titanium (P63/mmc), freestanding [10-10]-oriented nanowire, 1.02 nm in diameter,, 24-atom repeat unit, axial transport at 300 K | RPBE on rescaled r2SCAN geometries (remark: not checked against measurements) | Sharvin conductance: 4.06 G₀ | G_ballistic/A: 0.377 ×10¹⁵ S/m² | specific ballistic conductance (G/A) divided by its bulk value: 0.627 | (σ/τ)/(σ/τ)_bulk at equal constant τ: 0.282 | fraction of the ballistic conductance carried by the more conductive spin channel: 50 %
metallic silver (Fm-3m), freestanding [110]-oriented nanowire, 2.29 nm in diameter,, 69-atom repeat unit, axial transport at 300 K | r2SCAN (remark: not checked against measurements) | ballistic conductance Gb with EF shifted by -0.2 eV: 45.5 G₀ | ballistic conductance Gb with EF shifted by -0.1 eV: 45.8 G₀ | ballistic conductance Gb with EF shifted by +0.1 eV: 46.7 G₀ | ballistic conductance Gb with EF shifted by +0.2 eV: 47.6 G₀
tantalum(IV) carbide (Fm-3m), freestanding [111]-oriented nanowire, 0.61 nm in diameter,, 20 atoms/cell, cell formula Ta10C10, 300 K, I ∥ wire axis | RPBE on rescaled r2SCAN geometries (remark: not checked against measurements) | Sharvin conductance: 1.31 G₀ | G_ballistic/A: 0.348 ×10¹⁵ S/m² | specific ballistic conductance (G/A) divided by its bulk value: 0.311 | (σ/τ)/(σ/τ)_bulk at equal constant τ: 0.0641 | G↑/(G↑ + G↓) in the ballistic limit (↑ = majority spin): 66 %
Pd2Al3 (P-3m1), freestanding [2-1-10]-oriented nanowire, 0.58 nm in diameter,, 7 atoms/cell, cell formula Al4Pd3, 300 K, I ∥ wire axis | r2SCAN (remark: not checked against measurements) | Sharvin conductance: 3.76 G₀ | G_ballistic/A: 1.10 ×10¹⁵ S/m² | specific ballistic conductance (G/A) divided by its bulk value: 2.05 | (σ/τ)/(σ/τ)_bulk at equal constant τ: 1.42
Ru2Al3 (I4/mmm), freestanding [100]-oriented nanowire, 0.75 nm in diameter,, 10 atoms/cell, cell formula Al6Ru4, 300 K, I ∥ wire axis | PBEsol + non-self-consistent spin-orbit coupling on rescaled r2SCAN geometries (remark: not checked against measurements; functionals differ widely on its moments; run without spin, though it may be magnetic) | Sharvin conductance: 5.54 G₀ | G_ballistic/A: 0.979 ×10¹⁵ S/m² | specific ballistic conductance (G/A) divided by its bulk value: 1.99 | (σ/τ)/(σ/τ)_bulk at equal constant τ: 1.09
Al2Sc (Fd-3m), freestanding [110]-oriented nanowire, 0.8 nm in diameter,, 15 atoms/cell, cell formula Al10Sc5, 300 K, I ∥ wire axis | PBEsol on rescaled r2SCAN geometries (remark: not checked against measurements) | ballistic conductance Gb with EF shifted by -0.2 eV: 2.22 G₀ | ballistic conductance Gb with EF shifted by -0.1 eV: 2.10 G₀ | ballistic conductance Gb with EF shifted by +0.1 eV: 1.85 G₀ | ballistic conductance Gb with EF shifted by +0.2 eV: 2.85 G₀
Al3Hf (I4/mmm), freestanding [110]-oriented nanowire, 0.48 nm in diameter,, Al3Ti-type (D022), 6 atoms per axial period, composition Al4Hf2, 300 K, transport along the wire | r2SCAN (remark: not checked against measurements; partly reconstructed from the ideal cut; magnetic here, unlike the bulk, perhaps spuriously; another spin state competes) | ballistic conductance Gb with EF shifted by -0.2 eV: 1.08 G₀ | ballistic conductance Gb with EF shifted by -0.1 eV: 1.32 G₀ | ballistic conductance Gb with EF shifted by +0.1 eV: 1.63 G₀ | ballistic conductance Gb with EF shifted by +0.2 eV: 1.83 G₀
IrAl (Pm-3m), freestanding [111]-oriented nanowire, 2 nm in diameter,, 122 atoms/cell, cell formula Al61Ir61, 300 K, I ∥ wire axis | PBEsol on rescaled r2SCAN geometries (remark: not checked against measurements) | ballistic conductance Gb with EF shifted by -0.2 eV: 8.04 G₀ | ballistic conductance Gb with EF shifted by -0.1 eV: 7.82 G₀ | ballistic conductance Gb with EF shifted by +0.1 eV: 12.6 G₀ | ballistic conductance Gb with EF shifted by +0.2 eV: 14.9 G₀
hafnium(III) nitride (Fm-3m), freestanding [100]-oriented nanowire, 1.02 nm in diameter,, 32 atoms/cell, cell formula Hf16N16, 300 K, I ∥ wire axis | PBEsol on rescaled r2SCAN geometries (remark: not checked against measurements) | ballistic conductance Gb with EF shifted by -0.2 eV: 9.00 G₀ | ballistic conductance Gb with EF shifted by -0.1 eV: 9.08 G₀ | ballistic conductance Gb with EF shifted by +0.1 eV: 11.1 G₀ | ballistic conductance Gb with EF shifted by +0.2 eV: 12.2 G₀
TiSi (Pnma), free-standing 1.06 nm diameter [001] nanowire, 30 atoms per repeat, as Ti15Si15, 300 K, current along the wire | r2SCAN (remark: not checked against measurements; magnetic here, unlike the bulk, perhaps spuriously; another spin state competes) | Sharvin conductance: 2.16 G₀ | G_ballistic/A: 0.189 ×10¹⁵ S/m² | specific ballistic conductance (G/A) divided by its bulk value: 0.813 | (σ/τ)/(σ/τ)_bulk at equal constant τ: 0.309 | G↑/(G↑ + G↓) in the ballistic limit (↑ = majority spin): 36 %
dipalladium silicide (P-62m), freestanding [2-1-10]-oriented nanowire, 0.87 nm in diameter,, 27 atoms/cell, cell formula Pd18Si9, 300 K, I ∥ wire axis | PBEsol + non-self-consistent spin-orbit coupling on rescaled r2SCAN geometries (remark: not checked against measurements; partly reconstructed from the ideal cut; very sensitive to the Fermi level) | ballistic conductance Gb with EF shifted by -0.2 eV: 2.45 G₀ | ballistic conductance Gb with EF shifted by -0.1 eV: 1.54 G₀ | ballistic conductance Gb with EF shifted by +0.1 eV: 4.79 G₀ | ballistic conductance Gb with EF shifted by +0.2 eV: 3.13 G₀
PdSi (Pnma), free-standing 0.97 nm diameter [100] nanowire, 28 atoms per repeat, as Pd14Si14, 300 K, current along the wire | RPBE on rescaled r2SCAN geometries (remark: not checked against measurements; partly reconstructed from the ideal cut) | Sharvin conductance: 3.21 G₀ | G_ballistic/A: 0.328 ×10¹⁵ S/m² | specific ballistic conductance (G/A) divided by its bulk value: 0.565 | (σ/τ)/(σ/τ)_bulk at equal constant τ: 0.394